r2SCAN run on film of Pd3B on 6H-SiC (000-1) finished: interface energy = 1.16 J/m2
r2SCAN run on film of Ag3Sb on diamond (001) finished: interface energy = 4.67 J/m2
r2SCAN run on film of Y2Au on Ge (001) finished: interface energy = -1.36 J/m2
r2SCAN run on film of MoAl5 on BeTe (001) finished: interface energy = 1.26 J/m2
r2SCAN run on film of WIr on Ge (110) finished: interface energy = 0.92 J/m2
r2SCAN run on film of Mo on Ge (111) finished: interface energy = 1.20 J/m2
r2SCAN run on film of Cr3Ge on Ge (001) finished: interface energy = 1.78 J/m2
r2SCAN run on film of CoSi2 on Si (001), with interfacial Sb finished: interface energy = 1.28 J/m2
r2SCAN run on LaRu2 on CdZnTe2(001) finished: interface energy = -0.91 J/m2
r2SCAN run on film of LaH2 on Si (001) finished: interface energy = -0.02 J/m2
r2SCAN run on film of Tb on AlGaAs2 (110) finished: interface energy = -3.03 J/m2
r2SCAN run on film of PtTe on AlGaN2 (000-1) finished: interface energy = 1.40 J/m2